DFT results

Q: What does PET-MAD-S 1.6 (machine-learned potential) give for rutile ruthenium oxide?
A: The elastic stiffness coefficient c44 is 120.1 GPa and the Poisson's ratio ν_H in the Hill approximation is 0.306.

Task: estimate the HSEsol result for alpha-caesium lead iodide [Pm-3m].
Answer: theoretical bandgap energy 1.92 eV